Simulation summary

compound	space group	method	theoretical offset of the absorption onset above the band gap [eV]	direct-transition absorption onset at α = 10 × 10⁴ cm⁻¹ [eV]	direct absorption coefficient at 589 nm [per μm]	photovoltaic efficiency limit of a 0.5 μm film from direct optical transitions [%]
CrSeS	P63mc	r2SCAN+rVV10 shifted to the HSE06 gap	0.17	0.86	23	17.0